Simulation summary

the gas-phase reaction BMe2(CF3) → BMe2 + CF3 by CCSD(T)//PBE0-D3(BJ) (remark: not checked against measurements) -> bond dissociation enthalpy at 298 K 442.1 kJ/mol
otherwise saturated H/Si(110) surface, reaction Si2H5* + H* → SiH2* + SiH4(g) (elimination from an adsorbed fragment; the group's SiH3 leaves with the other site's H, and its Si atom bonds to that site) at two bonded surface atoms (Ge-Si2H5 and Ge-H), 1.25 nm² cell by transition-state theory on HSE06-D3(BJ)//r2SCAN+rVV10 with a ωB97M-V cluster correction (remark: not checked against measurements; a lower path may exist) -> log₁₀[k(400 °C)/s⁻¹] for the barrier-crossing step -5.7, log₁₀[k(600 °C)/s⁻¹] for the barrier-crossing step -1.2, log₁₀[k(800 °C)/s⁻¹] for the barrier-crossing step 1.7, log₁₀[k(1000 °C)/s⁻¹] for the barrier-crossing step 3.6